DFT results

[GW (G₀W₀@HSE06)] hexagonal MoSeTe (space group P63mc): computed band gap = 1.01 eV
[HSE06] trigonal TlMnVBr6 (space group P312), neutral H interstitial, simulation box of 27 atoms: DOS within ~0.4 eV of EF = 0.052 states/eV per atom, spin polarisation near the Fermi level = 100 %, total spin magnetic moment of the cell = 22 μB, highest spin magnetic moment among all atomic sites = 4.639 μB
[r2SCAN] tetragonal InBi (space group P4/nmm), Ru on the In site, 1/16 substitution: DOS within ~0.4 eV of EF = 0.408 states/eV per atom
[MS-PBEl] Pd6InSb (space group I4/mmm): atomic volume = 16.1 Å³ per atom